Simulation summary

Crystal; Symmetry; Theory; Remark; Energy of mixing from BaO and CaO in the P63/mmc structure [meV/atom]
BaCa3O4; P63/mmc; DFT (r2SCAN); doubtful: two programs disagree under PBEsol; 153.3